First-principles data

GdPd2Si (Pnma)
functional: PBEsol
polycrystalline longitudinal sound velocity: 4.661 km s⁻¹
S-wave velocity of the polycrystalline material: 2.347 km s⁻¹
elastic-constant Debye temperature TD: 302.7 K

W3CoNiAl3 (P-62c)
functional: r2SCAN
calculated density: 10.82 g cm⁻³
average nearest-neighbour interatomic distance: 2.607 angstrom
cell parameter a: 7.014 angstrom
unit-cell parameter c: 5.404 angstrom
Co–neighbour distance averaged over the 11 closest atoms: 2.621 angstrom
Ni–neighbour distance averaged over the 11 closest atoms: 2.622 angstrom

Pd2Te3 (R-3c), (10-11) surface plane, 11.5 Å film
functional: HISS
calculated energy gap: 0.00 eV

Sn3Si6C (Imm2)
functional: PBEsol
minimum optical phonon frequency ω_min at the Γ point (imaginary modes negative): 53.25 cm-1

HfPd6In (P4/mmm), neutral indium vacancy defect, 32-atom cell
functional: HSE06
N(E) within ~0.4 eV of EF: 0.377 states/eV per atom

RbReO4 (I41/a), tungsten atom occupying a rhenium lattice site, 1 in 8
functional: r2SCAN
cell parameter a: 5.900 angstrom
unit-cell parameter c: 12.96 angstrom
average bond length at the dopant site (4 nearest neighbors): 1.783 angstrom
relative change in volume per atom: 0.111 %

In5GaP3Sb3 (P3m1), tin atom occupying an antimony lattice site (site 1 of 3), 1 in 9
functional: PBEsol
remark: doubtful
cell spin magnetic moment: 0.345 μ_B
maximum site-projected spin moment: 0.050 μ_B

Ca3Pd2Au7 (C2/m)
functional: PET-MAD-S 1.6 (machine-learned potential)
remark: without LO-TO splitting
highest phonon wavenumber at q = 0 (without LO–TO splitting): 204 cm-1

In3PSb2 (P-3m1), neutral antimony antisite on the phosphorus site, 24-atom cell, from the pure elements
functional: r2SCAN
E_f: 0.30 eV

WPtNi (I4mm), (110) surface, 5.8 Å film
functional: r2SCAN
average nearest-neighbour interatomic distance: 2.573 angstrom
z_max − z_min of the slab's atomic positions: 3.954 angstrom
shortest interatomic distance: 2.487 angstrom

RhCo3Sb12 (R-3), neutral Sb-on-Co antisite, 32-atom cell, from the pure elements
functional: PBEsol
remark: doubtful
E_f: 4.09 eV

CaPtGeSi2 (I4mm), (100) surface plane, 8.5 Å film
functional: HSE06
remark: doubtful: it includes the strain energy of another functional's geometry
E_surf: 0.92 J/m2